In the lab, CdTe (F-43m) shows a formation enthalpy of -102 kJ/mol (293 K).
Q: What does r2SCAN+rVV10 give for rock-salt CdTe (Fm-3m)?
A: The formation energy from the elements is -0.40 eV atom⁻¹.

Q: What does DFT-r2SCAN give for the scandium rhodium nitride Sc3RhN (P4/nmm, No. 129)?
A: The formation energy from the elements is -1.26 eV atom⁻¹.

Q: What does DFT-r2SCAN give for the scandium ruthenium silicide Sc3Ru2Si3 (Cmcm, No. 63)?
A: The formation energy from the elements is -0.94 eV atom⁻¹.

Q: What does DFT-PBE give for discandium carbide (P-3m1, No. 164)?
A: The formation energy from the elements is -0.43 eV atom⁻¹.

Task: estimate the DFT-PBE result for the rubidium copper vanadium selenide RbCu2VSe4 (Ama2, No. 40).
Answer: formation energy from the elements -0.72 eV atom⁻¹

Task: estimate the r2SCAN+U result for AgTiF6 (C2).
Answer: formation energy from the elements -2.69 eV atom⁻¹

Task: estimate the DFT-r2SCAN result for SrPbFeOsO6 (P1, No. 1).
Answer: formation energy from the elements -1.77 eV atom⁻¹

Task: estimate the vdW-DF3-opt2 result for Na3Cd2Cl7 (R-3m).
Answer: formation energy from the elements -1.55 eV atom⁻¹

Q: What does optB86b-vdW give for SrHSeBr (C2/m, No. 12)?
A: The formation energy from the elements is -1.28 eV atom⁻¹.

Task: estimate the DFT-PBE result for skutterudite iridium triarsenide.
Answer: formation energy from the elements -0.42 eV atom⁻¹

Measurements on Na2W4O13 (P-1) find a formation enthalpy of -4146 kJ/mol.
Task: estimate the r2SCAN+U result for sodium tetratungstate (I4/mmm, No. 139).
Answer: formation energy from the elements -2.19 eV atom⁻¹

Task: estimate the vdW-DF3-opt2 result for BaBiO2Br (C2/m).
Answer: formation energy from the elements -2.06 eV atom⁻¹